Task: estimate the SevenNet-0 (machine-learned potential) result for double perovskite Ba2NiMoO6 (Fm-3m) (remark: not the ground state).
Answer: lowest optical phonon frequency at Γ (imaginary shown as negative) 103.3 cm⁻¹